non-crystalline Ga-Zn oxide of metal composition Ga:Zn = 1:1, Zn atom (bonded to 4 O; 3.66 Å from the defect) at an O vacancy holding two H (charge +2; as one H on metal and a hydroxyl; the missing O was bonded to 1 Ga and 2 Zn; nearest metals Ga at 1.7 Å, Zn at 2.1 Å, Zn at 2.1 Å, Zn at 2.9 Å and Zn at 3.8 Å) by r2SCAN (remark: not checked against measurements; a learned potential made the glass; without the cell's charged background, about 0.2 eV higher per unit of positive charge; with the core hole its sign may differ) -> initial-state Zn 1s core-level binding energy shift relative to the Zn average in the defect-free film 0.19 eV, initial-state Zn 1s core-level shift (CLS) from the same atom's binding energy in the pristine structure 0.06 eV
amorphous In-Ga-Zn oxide (In:Ga:Zn = 2:1:3), Zn atom (bonded to 4 O; 3.77 Å from the defect) at interstitial H (charge -1; as a hydroxyl; nearest metals Zn at 2.5 Å, Ga at 2.7 Å, Zn at 2.7 Å, In at 2.9 Å and In at 2.9 Å) by r2SCAN (remark: not checked against measurements; a learned potential made the glass; it may ionize in a larger cell; metals trap two of the electrons, and in HSE06 such forms are almost never as stable as charge +1; includes a lasting rearrangement of the glass; without the cell's charged background, about 0.2 eV higher per unit of positive charge; with the core hole its sign may differ) -> initial-state Zn 1s core-level binding energy shift relative to the Zn average in the defect-free film 0.10 eV, initial-state Zn 1s core-level shift (CLS) from the same atom's binding energy in the pristine structure -0.01 eV
non-crystalline In-Zn oxide of metal composition In:Zn = 1:1, Zn atom (bonded to 4 O; 2.95 Å from the defect) at an O vacancy with one H 3.6 Å away (charge -1; as H on metal; the missing O was bonded to 1 In and 3 Zn; the metals nearest to the vacant site are In at 2.0 Å, Zn at 2.1 Å, In at 2.4 Å, In at 2.6 Å and Zn at 3.1 Å) by r2SCAN (remark: not checked against measurements; a learned potential made the glass; it may ionize in a larger cell; metals trap two of the electrons, and in HSE06 such forms are almost never as stable as charge +1; without the cell's charged background, about 0.2 eV higher per unit of positive charge; with the core hole its sign may differ) -> initial-state Zn 1s core-level binding energy shift relative to the Zn average in the defect-free film 0.26 eV, initial-state Zn 1s core-level shift (CLS) from the same atom's binding energy in the pristine structure 0.20 eV
In-Ga-Zn oxide (amorphous, 1:1:4 metal atomic ratio), Zn atom (neighbours O at 1.98, 1.98 and 1.99 Å; H at 1.59 Å; nearest metal Zn at 2.95 Å; 1.59 Å from the defect) at an O vacancy holding one H (charge -1; as H on metal; the missing O was bonded to 1 Ga and 2 Zn; nearest metals Zn at 1.4 Å, Ga at 1.8 Å, Zn at 2.0 Å, Zn at 3.4 Å and In at 3.6 Å) by r2SCAN (remark: not checked against measurements; a learned potential made the glass; it may ionize in a larger cell; metals trap two of the electrons, and in HSE06 such forms are almost never as stable as charge +1; without the cell's charged background, about 0.2 eV higher per unit of positive charge; with the core hole its sign may differ) -> initial-state Zn 1s core-level binding energy shift relative to the Zn average in the defect-free film -0.04 eV, initial-state Zn 1s core-level shift (CLS) from the same atom's binding energy in the pristine structure 0.39 eV